| Formula | Space group | System | Functional | Near-Fermi-level density of states (DOS, window half-width ≈ 0.2 eV) [states/eV per atom] |
|---|---|---|---|---|
| IrAgCd4Al2 | R3m | at the lattice parameters of IrAgCd4In2 | GGA-PBEsol | 0.362 |